First-principles data

crystal & space group & case & theory & result \\
\hline
YZrSbO6 & P312, no. 149 & - & SevenNet-l3i5 (machine-learned potential) & lowest zone-center optical phonon frequency (negative if imaginary) 86.82 cm-1 \\
ordered AlO3Br0.5Cl0.5 & R3m, no. 160 & on the lattice of Tl2O6BrCl & hybrid DFT (HSE06) & computed bandgap 3.21 eV \\
ordered Ga0.2Al0.8Sb0.2As0.8 & Imm2, no. 44 & - & hybrid DFT (HSE06) & computed bandgap 1.49 eV \\
Hf2TaC2N & Imm2, no. 44 & - & PET-MAD-S 1.6 (machine-learned potential) & lowest zone-center optical phonon frequency (negative if imaginary) 108.3 cm-1 \\